First-principles data

Q: What does DFT-r2SCAN give for Lu2NiSn6 [Cmmm] (no spin)?
A: The formation energy is -0.39 eV atom⁻¹.